Computed values

## Ti4Sb2P (Pbam)
DFT (r2SCAN) results
abs. cross section per particle volume (small sphere in water, 400–700 nm): 16 μm²/μm³
abs. cross section per particle volume (small sphere in water, 700–1350 nm): 5.8 μm²/μm³

## Ca3Co8B6 (Fmmm)
DFT (r2SCAN) results
abs. cross section per particle volume (small sphere in water, 400–700 nm): 18 μm²/μm³
abs. cross section per particle volume (small sphere in water, 700–1350 nm): 5.8 μm²/μm³

## LaAgSi2 (Cmcm)
DFT (r2SCAN) results
abs. cross section per particle volume (small sphere in water, 400–700 nm): 14 μm²/μm³
abs. cross section per particle volume (small sphere in water, 700–1350 nm): 6.3 μm²/μm³

## YAg2SnS4 (I-4m2)
DFT (r2SCAN) results
abs. cross section per particle volume (small sphere in water, 400–700 nm): 6.0 μm²/μm³
abs. cross section per particle volume (small sphere in water, 700–1350 nm): 13 μm²/μm³

## Hf2MoB6 (P6/mmm)
DFT (r2SCAN) results
abs. cross section per particle volume (small sphere in water, 400–700 nm): 17 μm²/μm³
abs. cross section per particle volume (small sphere in water, 700–1350 nm): 5.8 μm²/μm³

## Co2As (P-62m)
DFT (r2SCAN) results
abs. cross section per particle volume (small sphere in water, 400–700 nm): 13 μm²/μm³
abs. cross section per particle volume (small sphere in water, 700–1350 nm): 4.0 μm²/μm³

## TaNb14Pt (Cmmm)
DFT (r2SCAN) results
abs. cross section per particle volume (small sphere in water, 400–700 nm): 13 μm²/μm³
abs. cross section per particle volume (small sphere in water, 700–1350 nm): 3.3 μm²/μm³

## AgAuAl (Cmcm)
DFT (r2SCAN) results
abs. cross section per particle volume (small sphere in water, 400–700 nm): 14 μm²/μm³
abs. cross section per particle volume (small sphere in water, 700–1350 nm): 3.8 μm²/μm³

## Ti3Nb3Ir2 (R32)
DFT (r2SCAN) results
abs. cross section per particle volume (small sphere in water, 400–700 nm): 11 μm²/μm³
abs. cross section per particle volume (small sphere in water, 700–1350 nm): 3.1 μm²/μm³

## BaMg11Zn (C2/m)
DFT (r2SCAN) results
abs. cross section per particle volume (small sphere in water, 400–700 nm): 9.7 μm²/μm³
abs. cross section per particle volume (small sphere in water, 700–1350 nm): 2.4 μm²/μm³

## CrMnAs (F-43m)
DFT (r2SCAN) results
abs. cross section per particle volume (small sphere in water, 400–700 nm): 11 μm²/μm³
abs. cross section per particle volume (small sphere in water, 700–1350 nm): 11 μm²/μm³

## Sr2Ir2Zn3Ga (Cm)
DFT (r2SCAN) results
abs. cross section per particle volume (small sphere in water, 400–700 nm): 19 μm²/μm³
abs. cross section per particle volume (small sphere in water, 700–1350 nm): 6.6 μm²/μm³

## Y3Mg3CuGaAl (P-6)
DFT (r2SCAN) results
abs. cross section per particle volume (small sphere in water, 400–700 nm): 21 μm²/μm³
abs. cross section per particle volume (small sphere in water, 700–1350 nm): 5.2 μm²/μm³

## B1 TaC
DFT (r2SCAN) results
abs. cross section per particle volume (small sphere in water, 400–700 nm): 30 μm²/μm³
abs. cross section per particle volume (small sphere in water, 700–1350 nm): 3.3 μm²/μm³

## VCuGaAl (Pmmm)
DFT (r2SCAN) results
abs. cross section per particle volume (small sphere in water, 400–700 nm): 12 μm²/μm³
abs. cross section per particle volume (small sphere in water, 700–1350 nm): 5.8 μm²/μm³

## CaMgAu6 (Pmm2)
DFT (r2SCAN) results
abs. cross section per particle volume (small sphere in water, 400–700 nm): 31 μm²/μm³
abs. cross section per particle volume (small sphere in water, 700–1350 nm): 2.6 μm²/μm³